Calculated properties

formula	space group	system	expt.	theory	remark	result
Zr5CrN6	C2/m	-	-	PET-OMat-S (machine-learned potential)	not the ground state	formation energy -1.53 eV per atom
LiSmSe₂	R3̄m	-	-	PET-OMat-S (machine-learned potential)	-	bulk modulus 40 GPa
La₂Ag₂AlInGa₄	Pmm2	-	-	DFT (r2SCAN)	-	formation energy -0.52 eV per atom
ZnTe	P42/mnm	-	ZnTe (phase not stated): band gap = 2.26 eV (300 K, direct; zincblende and wurtzite not distinguished)	Hartree-Fock	-	theoretical band gap 8.10 eV
Sr₄Cd₅La	P4/mmm	-	-	MACE-MPA-0 (machine-learned potential)	-	formation energy -0.33 eV per atom
NbVSe₄	Pm	in the NbMoSe₄ lattice	-	DFT (r2SCAN)	-	density of states within about 0.2 eV of the Fermi level 0.202 states/eV per atom; spin polarisation near the Fermi level -67.94 %; largest spin moment on one atom 1.386 μB
CuInSiTe4	I-4	-	-	DFT (PBEsol)	without LO-TO splitting	highest zone-center phonon 348 cm⁻¹
C₆N₆O₃	P2₁	+1.5% isotropic strain within the (001) plane	-	r²SCAN+D3(BJ)	-	theoretical band gap 2.92 eV
Co3Sb	Pm-3m	-	-	vdW-DF-cx	-	formation energy 0.14 eV per atom
Bi₂WO₆	Aea2	-1% isotropic strain within the (100) plane	-	DD-RSH-CAM	-	theoretical smallest direct gap 4.075 eV
InB2N2P	P3m1	-	-	PET-OMAD-S (machine-learned potential)	without LO-TO splitting	highest zone-center phonon 1176 cm⁻¹
Mn6GaSn	P4/mmm	-	-	hybrid DFT (HSE06)	not the ground state	magnetic moment 3.28 μB per atom
Sr₂CoH₅	I4mm	-	-	DFT-LDA	doubtful	electron effective mass 0.86 electron masses
Na₂Ga₂SeTe₃	Fmm2	+2.4% isotropic strain within the (010) plane	-	DFT (PBEsol)	-	hole mass (harmonic mean over directions) 0.495 m_e; energy relative to the unstrained cell 5.427 meV/atom; mean in-plane stress, positive in tension 1.421 GPa
Fr₂AsOF₅	I4mm	uniaxially strained by -1.6% along [110]	-	r²SCAN+D4	-	electron effective mass 0.66 electron masses
CaPb₂Te₃	Immm	in the CaSn₂Te₃ lattice	-	GLLB-SC	-	hole mass (harmonic mean over directions) 0.183 m_e
rock-salt CdSe	-	applied [110]–[001] shear of +5.4%	-	DFT (r2SCAN)	-	energy relative to the unstrained cell 6.477 meV/atom; shear stress 1.659 GPa; mean Fermi velocity 3.070 10⁵ m/s
MoCuO₄	Cmmm	-	MoCuO4 (P-1): formation enthalpy = -225 kcal/mol, or -1.63 eV/atom (298 K)	revTPSS	doubtful: it includes the strain energy of another functional's geometry	formation energy -1.27 eV per atom
ZnCdSi₂As₄	I4̄	-	-	M11-L	-	electron effective mass 0.11 electron masses
Li₂SnF₆	R3	-	-	HSEsol	-	theoretical smallest direct gap 8.024 eV
C₃H₅N₅	P2₁/c	external pressure of 2 GPa	-	rVV10	-	lowest optical phonon at the zone centre (negative if imaginary) 40.89 cm⁻¹
CaPtO₃	P6₃22	-	-	GW (G₀W₀@r²SCAN)	-	theoretical band gap 4.12 eV
ScAg3As2O8	C2/m	+2.4% biaxial strain in the (100) plane, other dimensions held	-	DFT (PBEsol)	-	electron effective mass 0.36 electron masses
A15 V₃Au	-	+1.5% isotropic strain within the (111) plane	-	PET-MAD-S 1.6 (machine-learned potential)	-	energy relative to the unstrained cell 3.774 meV/atom; mean in-plane stress, positive in tension 2.804 GPa
Fe₂CoNi	P4/mmm	-4.5% isotropic strain within the (110) plane	-	DFT (PBEsol)	-	magnetic moment 1.88 μB per atom
NbSn	I4/mmm	-	-	r²SCAN+rVV10	-	density of states within about 0.2 eV of the Fermi level 0.664 states/eV per atom; mean Fermi velocity 3.593 10⁵ m/s
ZrCoGe	Pnma	+1% uniaxial strain along [010]	-	HISS	-	density of states within about 0.4 eV of the Fermi level 0.449 states/eV per atom
ScIn₃S₆	R3̄	+1% isotropic strain within the (101̄0) plane	-	PET-OMat-S (machine-learned potential)	-	energy relative to the unstrained cell 1.460 meV/atom; mean in-plane stress, positive in tension 1.038 GPa
HfCr₂N	Amm2	-	-	hybrid DFT (HSE06)	doubtful	magnetic moment 0.22 μB per atom
LiH₃O₂	C2/m	-1.5% isotropic strain within the (001) plane	-	rev-vdW-DF2	-	electron effective mass 0.56 electron masses
Ir₂CoNiAl₄	P4mm	-	-	DFT (PBEsol)	-	lowest optical phonon at the zone centre (negative if imaginary) 89.87 cm⁻¹
Lu₂SnO	P4/nmm	-	-	hybrid DFT (HSE06)	-	density of states within about 0.2 eV of the Fermi level 0.092 states/eV per atom